Simulation summary

crystal, symmetry, case, theory, result
cubic perovskite RbCaH₃, -, "Y-on-Ca substitution, 1 in 8", PET-OMat-S (machine-learned potential), substitutional energy 0.3 eV
La2CuSn6, Amm2, "(010) surface, 8.9 Å film", DFT-LDA, electronic density of states near the Fermi level (within about 0.2 eV) 0.512 states/eV per atom